amorphous TiSi2O6, one Xe atom by PBE0-D3(BJ) on r2SCAN+rVV10 geometries (remark: not checked against measurements; a learned potential made the glass; in some cells counted from a lower form of the glass) → solution energy at the most stable site (relative to the free gas, negative if bound, median of 5 cells) -0.23 eV
InGaZnO4 in non-crystalline form, one Ar atom by PBE0-D3(BJ) on r2SCAN+rVV10 geometries (remark: not checked against measurements; a learned potential made the glass) → solution energy at the most stable site (relative to the free gas, negative if bound, median of 5 cells) 1.41 eV
GeSe2 in non-crystalline form, one Kr atom by r2SCAN+rVV10 (remark: not checked against measurements; a learned potential made the glass; in some cells counted from a lower form of the glass) → solution energy at the most stable site (relative to the free gas, negative if bound, median of 5 cells) -0.18 eV, dissolution energy at the most favorable site including zero-point energy (referenced to the free gas, negative for binding, median across 5 cells) -0.17 eV
HfO2 in non-crystalline form, one triplet O2 molecule by r2SCAN on r2SCAN+rVV10 geometries (remark: not checked against measurements; a learned potential made the glass; the search can miss sites where the gas takes an electron or reacts; in some cells the gas is partly an ion, which semilocal DFT favours, or some of the gas's spin passes to the glass) → solution energy at the most stable site (relative to the free gas, negative if bound, median of 5 cells) 1.42 eV
amorphous SnO2, one Ne atom by rev-vdW-DF2 on r2SCAN+rVV10 geometries (remark: not checked against measurements; a learned potential made the glass) → solution energy at the most stable site (relative to the free gas, negative if bound, median of 5 cells) 0.71 eV
amorphous As2Se3, one CO molecule by r2SCAN+rVV10 (remark: not checked against measurements; a learned potential made the glass) → solution energy at the most stable site (relative to the free gas, negative if bound, median of 5 cells) -0.16 eV, dissolution energy at the most favorable site including zero-point energy (referenced to the free gas, negative for binding, median across 5 cells) -0.13 eV
GeS2 in non-crystalline form, one H2O molecule by PBE0-D3(BJ) on r2SCAN+rVV10 geometries (remark: not checked against measurements; a learned potential made the glass) → solution energy at the most stable site (relative to the free gas, negative if bound, median of 5 cells) -0.62 eV
MgAl2O4 in non-crystalline form, one H2O molecule by rev-vdW-DF2 on r2SCAN+rVV10 geometries (remark: not checked against measurements; a learned potential made the glass; for the intact gas, which may also react with the glass) → solution energy at the most stable site (relative to the free gas, negative if bound, median of 5 cells) -0.32 eV